r²SCAN+rVV10 run on ZrO2, polar orthorhombic phase (Pca21), (111) film, -1% biaxial strain, lowest-barrier unconstrained switching path found, 32 f.u. finished: volume per cation site (at the transition state) = 33.75 Å³, calculated band gap (at the transition state) = 4.5 eV
optB88-vdW//rev-vdW-DF2 run on reaction Ir(acac)2* → Ir(CH3C(O)CHC(CH2)O)(acac)* + H* on Si-terminated IrSi(011) (axes b < a < c), acac: acetylacetonate (remark: this method puts whole depositions too far uphill) finished: reaction energy (each species adsorbed separately) = 0.15 eV
harmonic transition-state theory on r²SCAN+rVV10//rev-vdW-DF2 run on breakdown of RhCl(CO)2* into RhCl(CO)* and CO* on an Rh(111) surface carrying a preadsorbed Cl layer of 3.0 atoms per nm², simulation cell of 1.01 nm² in the surface plane (remark: the same calculation in rev-vdW-DF2 missed its lab check on clean surfaces' barriers; the slab's lower magnetic state isn't used) finished: log10 of the forward rate constant in s⁻¹ (200 °C) = 11.7, log10 of the forward rate constant in s⁻¹ (300 °C) = 12.0, log10 of the forward rate constant in s⁻¹ (400 °C) = 12.1, log10 of the backward rate constant in s⁻¹ (300 °C, per site at unit coverages) = 7.5, log10 of the reaction probability per collision from the gas (300 °C, if the layer doesn't block it) = 0.0
r²SCAN+rVV10 run on P42/nmc ZrO2 containing 3.12 cation% Y, 3.12 cation% Ga and compensating vacancies on 1.56% of O sites, unstressed, disorder represented by a single Zr30YGaO63 quasirandom cell finished: mean Born effective charge of Y = 4.00 e, mean Born effective charge of Zr = 5.40 e, mean Born effective charge of Ga = 3.29 e, mean Born effective charge of O = -2.69 e
rev-vdW-DF2 with spin-orbit coupling run on an antiparallel bilayer of WS2 on MoS2 in AbA CbC stacking, sites lettered from the bottom, anions in capitals, strained to a common lattice, doped by two symmetric gates, carriers at 300 K, atoms held fixed, steps are vacuum above minus below, each extrapolated to the plane midway between the outermost atoms (remark: the same calculation in r2SCAN+rVV10 missed its lab check) finished: electrostatic potential step with 3×10¹³ electrons per cm² = 153.7 mV
DFT-HSE06 run on c-In2O3, Li_In defect, In site, CN = 6 (O), d_avg = 2.19 Å, M = 1 μB (q = +1), 0 μB (q = 0) (remark: the same atoms are lower as another defect) finished: transition level above valence band (+1/0) = 0.59 eV, transition level below conduction band (+1/0) = 2.01 eV
RPBE//rev-vdW-DF2 run on the reaction NiCp(NO)(g) + 2 SiH4(g) → NiSi2(s) + CpH(g) + H2(g) + NH3(g) + H2O(g) (remark: this method missed its lab check, putting depositions too far uphill) finished: electronic reaction energy = -4.05 eV, reaction free energy with each gas at 1 bar (200 °C) = -4.21 eV, reaction free energy with each gas at 1 bar (300 °C) = -4.32 eV, reaction free energy with each gas at 1 bar (400 °C) = -4.44 eV
RPBE//rev-vdW-DF2 run on adsorbed layer of Si atoms on Mo(111), simulation cell of 1.2 nm² in the surface plane finished: mean formation energy per adsorbate (17.5 per nm², against SiH4(g) and H2(g)) = -0.65 eV
DFT-r2SCAN run on polar orthorhombic (Pca21) ZrO2 with Sr on 3.12% of the cation sites and compensating vacancies on 1.56% of the O sites, (111) film at +2% biaxial strain, one quasi-random Zr31SrO63 cell, single domain, axis 1 the long one and 3 along the polarization as counted from fluorite (remark: not checked against measurements) finished: elastic constant C11 = 253 GPa, elastic constant C22 = 347 GPa, elastic constant C33 = 352 GPa, elastic constant C23 = 108 GPa, elastic constant C13 = 68 GPa, elastic constant C12 = 91 GPa
B2GP-PLYP-D3(BJ)//ωB97X-D3(BJ) run on the gas-phase dissociation CH2FCl → CH2F + Cl (remark: not checked against measurements) finished: bond dissociation energy at 0 K = 3.48 eV
r²SCAN+rVV10 run on Rh lattice-matched in-plane to an Ru(0001) substrate finished: biaxial misfit strain (positive if stretched) (against its own fcc (111)) = 0.7 %
DFT-HSE06 run on interstitial Cl in a stack of monoclinic ZrO2(010) between TiN(001) electrodes with 5.5 more O per nm², 2.3 Å from the electrode's outer plane at interface 1, 9.2×10¹³ per cm² (remark: one site in one model; only its sign was checked against measurements) finished: shift of the electron barrier (positive if the effective work function rises) = 0.07 eV
RPBE//rev-vdW-DF2 run on surface reaction Ru(acac)3(ads) → Ru(acac)2(ads) + acac(ads) on Ru(0001) at an initial H coverage of 5.0 nm⁻², 1.59 nm² cell, acac: acetylacetonate (remark: the search may have missed a lower arrangement of the layer; DFT didn't follow the whole path; the clean surface's value is doubtful) finished: energy of the transition state less that on the clean surface, both relative to the gas = 0.27 eV
PBE0-D3(BJ)//ωB97X-D3(BJ) run on the gas-phase dissociation ScHEt2 → ScEt2 + H (remark: not checked against measurements) finished: bond dissociation energy at 0 K = 3.08 eV
scalar-relativistic Hartree-Fock run on two-atom system of uncharged Ge and Re in free space, lowest state found, E(AB) − E(A) − E(B) (remark: not checked against measurements) finished: interaction energy (0.35 Å apart) = 8289.3 eV, interaction energy (0.4 Å apart) = 5629.5 eV, interaction energy (0.45 Å apart) = 3960.0 eV, interaction energy (0.5 Å apart) = 2849.5 eV, interaction energy (0.6 Å apart) = 1498.0 eV, interaction energy (0.7 Å apart) = 821.1 eV
scalar-relativistic r²SCAN run on two-atom system of uncharged Ne and S in free space, lowest-energy state found, ratio of the interatomic potential to the unscreened nuclear repulsion (remark: not checked against measurements) finished: screening function (0.8 Å apart) = 0.0303, screening function (0.9 Å apart) = 0.0204, screening function (1 Å apart) = 0.0140, screening function (1.1 Å apart) = 0.00978, screening function (1.2 Å apart) = 0.00698, screening function (1.3 Å apart) = 0.00510
PBE0-D3(BJ) run on gas-phase reaction [La(NMe2)3]2 → 2 La(NMe2)3 (remark: not checked against measurements) finished: dissociation enthalpy at 298 K = 197.2 kJ/mol, reaction entropy at 298 K and 1 bar = 195 J/(mol K)
HSE06+rVV10 on r²SCAN+rVV10 geometries run on one Zn atom on free-standing pristine hexagonal bilayer SiO2, where it lands, in a periodic sheet of 84 atoms finished: highest filled level relative to the vacuum (on the atom's side) = -6.18 eV, lowest empty level relative to the vacuum (on the atom's side) = -2.28 eV
PBEsol ΔSCF on r²SCAN+rVV10 geometries run on pristine α-Al2O3(0001), surface O atom (bonded to H and 3 Al; 0.1 Å below the adsorbate-free surface's top heavy atom) beside reacted HI (split into I (on Al) and H (on O)), 0.73 nm⁻² coverage (remark: its lab check passed, but had no case like this; other products may be lower) finished: core-level O 1s binding energy (from the vacuum level of the adsorbate-free surface, calibrated to one measured line) = 537.88 eV, core-level O 1s binding-energy shift (relative to the substrate's own line) = 2.41 eV
PBEsol (partly with r²SCAN force constants) + T-matrix and Boltzmann transport run on AlN, Mo_i defect, 1e20 neutral defects per cm³ at 300 K, in the relaxation time approximation (remark: the same calculation in r2SCAN missed its lab check; from a small supercell, whose images affect the defect strongly) finished: phonon frequency (below which 50% of the heat is carried) = 3.1 THz, phonon mean free path (below which 50% of the heat is carried) = 270 nm
DFT-r2SCAN run on Cl segregant at the N-terminated Rh(111)/WC-type TaN(0001) coincidence interface, one solute per 1.00 nm² of interface, lattice-matched at 16:13 surface cells with a 13.9° twist, mismatch strain of 1.5% and 1.5% taken up by TaN (remark: not checked against measurements; an idealized interface, with no sites tried inside the TaN) finished: segregation energy from a substitutional site in bulk Rh (negative if bound) (most stable site) = -1.62 eV
DFT-r2SCAN run on InGaZnO4 [P2/m, no. 10], Si_Ga-O_i, Ga and Zn ordered in rows, charge -1, C1 symmetry, local vibrational mode: the 2nd highest of 4 (remark: its lab check passed, but had no case like this) finished: harmonic wavenumber = 902 cm-1, harmonic wavenumber (³⁰Si in place of ²⁸Si at the defect's Si) = 893 cm-1
rev-vdW-DF2 on r²SCAN+rVV10 geometries run on B- and P-doped silica glass with B:P:Si = 3:2:14 (simulated as Si28B6P4O75), reaction P=O + NH3 → P(NH2)-OH of one molecule with one P=O bond, 3 typical bonds, averaged (remark: barely checked against measurements; the glass is a bond-switching model; probably about 0.2 eV too low, to judge by coupled cluster on molecules; at some sites it includes the molecule's move from another atom, where it may react more easily) finished: activation barrier (from the molecule's lowest state beside the bond) = 1.35 eV
LAK on r²SCAN geometries run on As-doped 4H-SiC (P6₃mc, 1.3×10²¹ cm⁻³, 2.78% of C sites substituted), periodic supercell, dopant charge state q = 0, h site next to 4 Si, undoped r2SCAN cell parameters, site point group 3m, SOC not included (remark: not checked against measurements; another form is close in energy, and other methods may prefer it) finished: number of free electrons per dopant = 1